Calculated properties

Q: What does r2SCAN meta-GGA give for MgAg2Ga2 (I4/mmm)?
A: The Bader partial charge averaged over Mg sites is 1.54 e, the Bader partial charge averaged over Ag sites is -0.86 e and the Bader partial charge averaged over Ga sites is 0.09 e.

Task: estimate the r2SCAN meta-GGA result for monoclinic Ni$_{2}$Hf$_{3}$Si$_{4}$ (C2/m, no. 12).
Answer: Bader partial charge averaged over Hf sites 1.57 e, Bader partial charge averaged over Ni sites -0.93 e and Bader partial charge averaged over Si sites -0.72 e